Calculated properties

bare TiN(100) versus amorphous Al2O3 with 7.2 OH per nm², initial uptake of Mo(C6H6)2 with no inhibitor, precursor at 10 Pa by transition-state theory on optB88-vdW//r2SCAN+rVV10 (no better than guessing on published processes) (remark: r2SCAN+rVV10 missed its lab check on sticking probabilities; first steps on ideal surfaces, not a film's selectivity; one patch of a glass that a learned potential made; the slab has a lower form; this approach missed its lab check on selectivity; uptake on Al2O3 is rough) → log10 of the uptake rate on TiN(100) over that on Al2O3 (150 °C) 4.1, log10 of the uptake rate on TiN(100) over that on Al2O3 (250 °C) 3.1, log10 of the uptake rate on TiN(100) over that on Al2O3 (350 °C) 2.5